Simulation summary

We ran DFT (r2SCAN) on monoclinic Ge₃O₈Si (space group P2) and found that its mixing enthalpy with respect to Pbcn GeO₂ and Pbcn SiO₂ is 12.37 meV per atom.